First-principles data

| compound | symmetry | system | theory | theoretical band gap [eV] |
|---|---|---|---|---|
| CsHg2GaTe4 | I222 | (001) surface, 9.4 Å film | HSE06 | 2.4 |